SevenNet-0 (machine-learned potential) run on InSc3O6 in R3 finished: formation enthalpy = -3.1 eV atom⁻¹
PBE run on MnCo6O8 in R-3m (remark: doubtful) finished: formation enthalpy = -0.8 eV atom⁻¹
r2SCAN run on Ga2SrBaAs2 in Pm (remark: doubtful: it includes the strain energy of another functional's geometry) finished: formation enthalpy = -0.8 eV atom⁻¹
r2SCAN run on RuGe2 in Cmce finished: formation enthalpy = -0.1 eV atom⁻¹
vdW-DF run on Mg3GeO4 in Cm (remark: doubtful: it includes the strain energy of another functional's geometry) finished: formation enthalpy = -2.4 eV atom⁻¹
PBE run on Na2AgSn in P63/mmc finished: formation enthalpy = -0.2 eV atom⁻¹
LDA run on InSc4N5 in C2/m finished: formation enthalpy = -2.1 eV atom⁻¹
r2SCAN run on Ga3AlO6 in R3 (remark: doubtful: it includes the strain energy of another functional's geometry) finished: formation enthalpy = -2.4 eV atom⁻¹
r2SCAN run on Cu6InBi in Pmm2 finished: formation enthalpy = 0.1 eV atom⁻¹
PBE run on TiAl2SrO6 in P4/mmm finished: formation enthalpy = -2.6 eV atom⁻¹
PBEsol run on SnGe in P63mc finished: formation enthalpy = 0.0 eV atom⁻¹
PET-OMAD-S (machine-learned potential) run on Al5P3AsSb in R3m finished: formation enthalpy = -0.4 eV atom⁻¹
r2SCAN run on TiHfN2 in C2/m finished: formation enthalpy = -2.0 eV atom⁻¹
r2SCAN run on In2B3N3As2 in R3m (remark: doubtful: it includes the strain energy of another functional's geometry) finished: formation enthalpy = 0.1 eV atom⁻¹
PBEsol run on NbTaC2 in P-6m2 finished: formation enthalpy = -0.6 eV atom⁻¹
PET-OMat-S (machine-learned potential) run on AlAuS2 in R3m finished: formation enthalpy = -0.5 eV atom⁻¹
PBEsol run on spinel Cr2CuSe4 (remark: doubtful: it includes the strain energy of another functional's geometry) finished: formation enthalpy = -0.4 eV atom⁻¹
SevenNet-l3i5 (machine-learned potential) run on ScN (scandium nitride) in P-6m2 finished: formation enthalpy = -1.5 eV atom⁻¹; vs experiment: ScN (Fm-3m): formation enthalpy = -284.5 kJ/mol (single crystal, 298 K)
r2SCAN run on Nb2LiKO6 in R3m finished: formation enthalpy = -2.4 eV atom⁻¹
vdW-DF run on ZnAu in P63/mmc (remark: doubtful: it includes the strain energy of another functional's geometry) finished: formation enthalpy = 0.0 eV atom⁻¹; vs experiment: ZnAu (Pm-3m): formation enthalpy = -46.1 kJ/mol (298 K)
rVV10 run on ScGe2GaTe5 in P3m1 finished: formation enthalpy = -0.4 eV atom⁻¹
LDA run on GaB4N4P in R3m finished: formation enthalpy = -0.9 eV atom⁻¹
WC run on HgCd3Se4 in R-3m (remark: doubtful: it includes the strain energy of another functional's geometry) finished: formation enthalpy = -0.4 eV atom⁻¹
SevenNet-0 (machine-learned potential) run on NaMnH3 in Pm-3m (remark: not the ground state) finished: formation enthalpy = -0.1 eV atom⁻¹
PBE run on BiCrSrCdSe6 in F-43m finished: formation enthalpy = -0.2 eV atom⁻¹
MACE-MPA-0+D3(BJ) (machine-learned potential) run on PbSiO3 (lead metasilicate) in Cmcm finished: formation enthalpy = -2.0 eV atom⁻¹; vs experiment: PbSiO3 (phase not stated): formation enthalpy = -1145.7 kJ/mol (298 K)
PW91 run on AlGa2InO6 in R3 (remark: doubtful: it includes the strain energy of another functional's geometry) finished: formation enthalpy = -2.0 eV atom⁻¹
PBE run on HfZr3O8 in R-3m (remark: doubtful: it includes the strain energy of another functional's geometry) finished: formation enthalpy = -3.4 eV atom⁻¹
PET-OMat-S (machine-learned potential) run on MoTaZr2C4 in C2/m finished: formation enthalpy = -0.7 eV atom⁻¹
rSCAN run on SbBN2 in P-6m2 (remark: doubtful: it includes the strain energy of another functional's geometry) finished: formation enthalpy = 1.4 eV atom⁻¹
revPBE run on Al2ScYN4 in R-3m (remark: doubtful: it includes the strain energy of another functional's geometry) finished: formation enthalpy = -1.4 eV atom⁻¹
PET-OMat-S (machine-learned potential) run on AlGa2NAs2 in Imm2 finished: formation enthalpy = -0.3 eV atom⁻¹